We ran DD-RSH-CAM on CsK2RbAu2P2 (Pm) and found that its theoretical band gap is 1.94 eV.

We ran DFT (LDA) on Rb2TlKH4 (Cmmm) and found that its theoretical band gap is 0.70 eV.

When LuAlCl6 (C2) is calculated with optB88-vdW, the theoretical band gap is 4.53 eV.

When Y3HfAl8 (P3m1) (using the Sc3HfAl8 cell parameters) is calculated with r2SCAN+SOC, the theoretical band gap is 0.00 eV.

When SrNbF7 (P21/m) is calculated with hybrid DFT (HSE06), the theoretical band gap is 6.86 eV.

We ran evGW@r2SCAN on SrSb2SnO6 (R3) (+1.5% axial strain in the [0001] direction) and found that its theoretical band gap is 5.24 eV.

We ran hybrid DFT (HSE06) on Cu2GeS2Te (Imm2) (at 12 gigapascals) and found that its theoretical band gap is 1.14 eV.

We ran DFT (r2SCAN) on CdHfN2 (I-42d) (using the ZnHfN2 cell parameters) and found that its theoretical band gap is 2.11 eV.